Task: estimate the HSE06 on r²SCAN geometries result for an Ir atom inserted into amorphous SiOCN containing 11% H (charge q = +2, EF − E_VBM = Eg/2, mean of the per-cell minimum-energy sites) (remark: not checked against measurements; the glass is a bond-switching model).
Answer: insertion energy relative to an isolated Ir atom -0.57 eV

Q: What does r2SCAN meta-GGA give for the recoil ejection of TiO2 from the surface of bare TiN(100) + 5.6 O/nm² (kick along the outward normal to the entire TiO2 group with the ligands it shares with neighbours, 2 Ti–N and 2 O–Ti surface bonds, Ti 1.04 Å beneath the top atom, cell area 0.71 nm², 0 K)?
A: The mean partial charge from Bader analysis on the titanium attached to it before momentum transfer is 2.03 e.

Q: What does PBE0-D3(BJ)/SMD//B3LYP-D4 give for aqueous scission of the Si-Si bond in Si(OH)2-Si by HF2⁻ together with NH4⁺ on the edge of a 10-atom silicon cage terminated with H, a cluster model of Si (100) (microsolvated by 3 additional H2O, c(preassociated etchant) = 1 mol/L, associative path) (remark: this method missed its lab check; the change with temperature is unreliable)?
A: The log10 of the Eyring rate constant per bond (s⁻¹) at 80 °C and 1 M preassociated etchant is 3.0.

Q: What does LC-ωPBE-D3(BJ)/SMD//B3LYP-D4 give for the aqueous Cd(OH)(H2O)2-SH + HF reaction (Cd–S cleavage, CdS cluster model) (pathway with the entering group first bound to the metal, at 1 M etchant with 3 more explicit waters) (remark: this method missed its lab check; the metal has fewer neighbors than in many solids, so may react far more easily than its film; the metal may hold too few waters; ωB97M-V's barriers on metals are below measured ones)?
A: The effective activation Gibbs energy at 25 °C (maximum rise above the lowest preceding minimum, reactants included) is 63.8 kJ/mol and the log10 of the per-bond transition state theory rate in s⁻¹ at 25 °C in 1 M etchant is 1.6.

Q: What does r²SCAN+rVV10 give for an unsupported (001) nanosheet comprising 6 cationic layers of orthorhombic Pca21-Hf0.5Zr0.5O2 (P along c, Hf/Zr alternating planes, 1×2, +P face capped with 2 OH⁻ and −P face with 2 H⁺, 2×Lu_Hf and 1×V_O per 53 Å² cell, dopants in the centre layers) (remark: not checked against measurements; includes a rearrangement of a face; sensitive to the arrangement of H; its sign can depend on which middle layer the dopants took)?
A: The ΔE_vac(doped) − ΔE_vac(undoped) with ΔE_vac taken as positive minus negative polar face is -1.21 eV.

Task: estimate the rev-vdW-DF2//r²SCAN+rVV10 result for the reaction Si-O-H* + LaCp3 → Si-O-La(C5H5)2* + CpH (next cycle's ligand exchange; following O-H* + SiCl4 → O-SiCl3* + HCl and then O-SiCl3* + H2O → O-SiCl2(OH)* + HCl and then O-SiCl2(OH)* + H2O → O-SiCl(OH)2* + HCl and then O-SiCl(OH)2* + H2O → O-Si(OH)3* + HCl; the grafted Si is bonded to one O of the surface) on hydroxylated α-cristobalite SiO2(101) (single silanols, 4.9 OH/nm²) (1.63 nm² supercell) (remark: r2SCAN+rVV10 missed its lab check on barriers; the path ends above the lowest product, and the step's own rise may be far lower).
Answer: effective activation barrier E_eff (maximum height of any state above any preceding state, desorption included) 0.91 eV

Q: What does ωB97M-V/SMD//B3LYP-D4 give for the intermediate in the aqueous oxidation of the Si-H bond of SiF3-H by H2SO5 (3 further explicit waters, etchant at 1 mol/L, its parts already together, multistep oxidation; at this point: adduct)?
A: The Si-H Wiberg bond order (bond to the leaving group) is 0.83, the IAO partial charge of the central Si is 1.78 e, the net atomic charge of the leaving H from IAO population analysis is -0.23 e and the Si-O WBO (newly formed bond) is 0.41.

Task: estimate the r²SCAN+rVV10 result for the reaction AsH2C(CH3)3(g) → AsHC(CH3)3* + H* (dissociative adsorption; AsHC(CH3)3 goes to the Ga atom and H to the As atom) at two top atoms that face each other across a trough (bare Ga and bare As) on clean GaAs(110) (1.35 nm² cell).
Answer: QTAIM (Bader) charge of the reacting Ga atom at the transition state 0.70 e and QTAIM (Bader) charge of the reacting H atom at the transition state 0.00 e

Task: estimate the HSE06 hybrid DFT result for Bi on Ge's site next to C on Ge's site in diamond-cubic Ge [Fd-3m] (in its lowest form at each charge).
Answer: ΔE^f (q = 0, hydrostatic, ΔV/V0 = -1.5%) -53 meV, ΔE^f (q = 0, hydrostatic, ΔV/V0 = +1.5%) 49 meV, ΔEf at -2% biaxial strain in the (001) plane, lowest-energy defect orientation, q = 0 -113 meV, ΔEf at +2% biaxial strain in the (001) plane, lowest-energy defect orientation, q = 0 66 meV, formation enthalpy change of the defect in charge state 0 with uniaxial loading along [110] to -1% strain, preferred orientation -61 meV and formation enthalpy change of the defect in charge state 0 with uniaxial loading along [110] to +1% strain, preferred orientation -19 meV

Q: What does DFT (PBEsol) give for the Nb monomer on monolayer MoSe2 (without surface reaction) (remark: the same calculation in r2SCAN+rVV10 missed its lab check; the program warned about an electronic state)?
A: The adatom adsorption energy vs. free atom, sign chosen so that positive means bound is 2.69 eV.

Task: estimate the HSE06 hybrid DFT result for Hf_Mg in MgO [Fm-3m, cubic] (charge +1, spin 1/2, about D4h symmetry, nucleus: O with 5 Mg at 2.07 to 2.14 Å and 1 Hf at 2.17 Å, 2.17 Å from the atom with the most spin, mean of 4 alike).
Answer: ¹⁷O principal hyperfine coupling constant (smallest in magnitude) 6.51 MHz, intermediate-magnitude principal value of the ¹⁷O hyperfine tensor 7.53 MHz, largest-magnitude principal value of the ¹⁷O hyperfine tensor -14.8 MHz and core spin-polarisation contribution to A_iso(¹⁷O) 4.03 MHz

Q: What does RPBE-D3//r²SCAN+rVV10 give for SiF4 on the clean bixbyite In2O3(111) surface (molecularly adsorbed at 0.56 per nm²) (remark: not checked against measurements; at best metastable, as a reacted form is lower in r2SCAN+rVV10)?
A: The ΔE_ads (negative means binding) is -0.71 eV.